{"formula": "Mg6S5Se", "sg": "P3m1", "xc": "PBE+D3(BJ)", "hole mass (harmonic mean over directions) [m_e]": 0.722}